Calculated properties

When Ga2TeSSe (space group No. 9) is calculated with GGA-PBEsol, the hole mass (harmonic mean over directions) is 0.429 m_e, the shear modulus (Hill average) is 14.84 GPa, the Young's modulus (Hill average) is 36.64 GPa, the highest zone-centre vibration of the computed cell is 349.9 cm⁻¹, the Poisson's ratio (Hill average) is 0.234 and the longitudinal speed of sound in a polycrystal is 3.096 km/s. When CaMgTe2 (space group No. 63) is calculated with r²SCAN, the hole mass (harmonic mean over directions) is 0.356 m_e. When B3N2As (space group No. 155) is calculated with GFN1-xTB (tight binding) (remark: doubtful: it relaxed to a cell whose proportions differ from the given one's by over 8%), the hole mass (harmonic mean over directions) is 2.570 m_e, the shear modulus (Hill average) is 40.52 GPa, the Young's modulus (Hill average) is 102.9 GPa, the elastic constant C11 is 349.0 GPa and the elastic constant C12 is 69.90 GPa. We ran GFN1-xTB (tight binding) on B2NP (space group No. 31) and found that its hole mass (harmonic mean over directions) is 0.407 m_e, its shear modulus (Hill average) is 187.8 GPa, its Young's modulus (Hill average) is 442.8 GPa, its Poisson's ratio (Hill average) is 0.179, its Vickers hardness (empirical estimate) is 28.36 GPa and its longitudinal speed of sound in a polycrystal is 12.37 km/s. We ran GGA-PBEsol on SrMoS4 (space group No. 88) and found that its hole mass (harmonic mean over directions) is 1.155 m_e, its shear modulus (Hill average) is 10.28 GPa, its Young's modulus (Hill average) is 28.29 GPa, its elastic constant C11 is 57.19 GPa and its elastic constant C12 is 30.96 GPa. We ran AM05 on CaMgSe2 (space group No. 123) and found that its hole mass (harmonic mean over directions) is 0.319 m_e and its energy relative to the R-3m structure is 36.81 meV/atom. We ran GGA-PBEsol on ZrGeO4 (zirconium orthogermanate) (space group No. 141) and found that its hole mass (harmonic mean over directions) is 2.347 m_e, its shear modulus (Hill average) is 84.77 GPa, its Young's modulus (Hill average) is 223.5 GPa, its elastic constant C11 is 356.2 GPa, its elastic constant C12 is 79.55 GPa and its elastic constant C13 is 141.5 GPa. We ran r²SCAN on Sr4PbTe3Se2 (space group Cm) and found that its hole mass (harmonic mean over directions) is 0.293 m_e, its highest zone-centre vibration of the computed cell is 147.9 cm⁻¹ and its energy of mixing from Sr4PbSe5 and Sr4PbTe5 in the I4/m structure is 19.39 meV/atom. When ordered Mg0.5Zn0.5GeAs2 (space group No. 7) is calculated with SG4, the hole mass (harmonic mean over directions) is 0.114 m_e and the energy of mixing from ZnGeAs2 and MgGeAs2 in the Pna21 structure is 7.925 meV/atom. We ran LDA on Ga2Ge2TeS (space group P2/m) (remark: doubtful: the gap is so narrow that the bands may be inverted) and found that its hole mass (harmonic mean over directions) is 0.104 m_e. When YSc3In2N6 (space group P3m1) is calculated with r2SCAN-L, the hole mass (harmonic mean over directions) is 0.449 m_e. We ran GGA-PBEsol on SrZnO2 (strontium zincate) (space group No. 152) and found that its hole mass (harmonic mean over directions) is 2.769 m_e, its shear modulus (Hill average) is 30.51 GPa, its Young's modulus (Hill average) is 83.14 GPa, its elastic constant C11 is 148.5 GPa and its elastic constant C12 is 94.52 GPa.